{"compound": "clean Si(001)-(2×1) surface", "system": "band of the Ge-Si stretch of SiH2 bonded to Ge and Si (mixed with the motion of the slab's own bonds; one mode per cell) at the reacting site after the step Si2H6(g) → Si2H5* + H* (at the two atoms of one dimer (bare Si and bare Ge)), 2.4 nm² cell", "method": "GGA-PBEsol", "remark": "the product may have lower forms", "mean length of the bonds involved in the stretch [angstrom]": 2.383}
{"compound": "α-cristobalite SiO2(101) with 4.9 single silanols per nm²", "system": "band of the symmetric C-H stretch of CH3 bonded to N (3 modes per cell) at the reacting site after the step O-H* + Hf(NEtMe)4 → O-Hf(NEtMe)3* + HNEtMe, 1.6 nm² cell", "method": "rev-vdW-DF2", "remark": "the product may have lower forms", "mean length of the bonds involved in the stretch [angstrom]": 1.110}
{"compound": "HfO2(-111) (monoclinic, hydroxylated, terminal OH 2.3/nm², bridging OH 2.3/nm², H2O 2.3/nm²)", "system": "band of the O-H stretch of hydrogen-bonded OH bonded to two Hf (3 modes per cell), 1.3 nm² cell", "method": "rev-vdW-DF2", "mean length of the bonds involved in the stretch [angstrom]": 0.988}
{"compound": "AlN(10-10) passivated with one NH2 group on every outermost Al and one H atom on every outermost N", "system": "band of the N-C stretch of CH3 bonded to N (mixed with the N-C stretch of CH2 bonded to C and N; skeletal bend at Hf bonded to five N; the highest in wavenumber of 3 such; one mode per cell) at the reacting site after the step N-H* + Hf(NEtMe)4 → N-Hf(NEtMe)3* + HNEtMe, 0.9 nm² cell", "method": "GGA-PBEsol", "remark": "the product may have lower forms", "mean length of the bonds involved in the stretch [angstrom]": 1.448}
{"compound": "hydroxyl-covered (0001) face of alpha-Al2O3 with 15.3 bridged OH groups/nm²", "system": "band of the O-H stretch of weakly hydrogen-bonded OH bonded to two Al (mixed with the O-H stretch of hydrogen-bonded OH bonded to two Al; one mode per cell) at the reacting site after the step O-H* + MoF6 → O-MoF5* + HF, 1.4 nm² cell", "method": "r2SCAN+rVV10", "remark": "the product may have lower forms", "mean length of the bonds involved in the stretch [angstrom]": 0.962, "longitudinal Cartesian force constant between the bonded atoms [eV/Å²]": 49.0, "contrib. of named motion to band [%]": 58, "H-bond length d(H···F) [angstrom]": 2.23}
{"compound": "β-Si3N4(0001) covered with NH2 (6.0 nm⁻²) and NH (6.0 nm⁻²)", "system": "band of the C-H stretch of CH3 bonded to N (the 3rd highest in wavenumber of 4 such; one mode per cell) at the reacting site after the step N-H* + Hf(NEtMe)4 → N-Hf(NEtMe)3* + HNEtMe, 1.5 nm² cell", "method": "GGA-PBEsol", "remark": "the product may have lower forms", "mean length of the bonds involved in the stretch [angstrom]": 1.110}
{"compound": "bare Ru(0001)", "system": "band of the antisymmetric Ru-N stretch of NH bonded to N and two Ru (mixed with the skeletal bend at NH bonded to N and two Ru; one mode per cell) at the reacting site after the step N2H4 → NHNH2* + H* (N2H4 dissociates at a bond to H), 1.0 nm² cell", "method": "r2SCAN+rVV10", "remark": "the product may have lower forms", "mean length of the bonds involved in the stretch [angstrom]": 2.115, "longitudinal Cartesian force constant between the bonded atoms [eV/Å²]": 6.2, "contrib. of named motion to band [%]": 66}
{"compound": "Ge(100)-(2×1) with the dangling bond of each dimer atom saturated by H", "system": "band of the antisymmetric C-H stretch of CH3 bonded to N (6 modes per cell) at the reacting site after the step Ge-H* + Hf(NEtMe)4 → Ge-Hf(NEtMe)3* + HNEtMe, 1.3 nm² cell", "method": "rev-vdW-DF2", "remark": "the product may have lower forms", "mean length of the bonds involved in the stretch [angstrom]": 1.109}
{"compound": "hydroxyl-terminated bixbyite In2O3(111) with 3.4 bridging OH groups per square nanometer", "system": "band of the symmetric Mo-O stretch of O bonded to In and Mo (mixed with the skeletal bend at In bonded to six O; one mode per cell) at the reacting site after the step O-H* + MoO2Cl2 → O-MoO2Cl* + HCl, 1.8 nm² cell", "method": "GGA-PBEsol", "remark": "the product may have lower forms", "mean length of the bonds involved in the stretch [angstrom]": 1.731}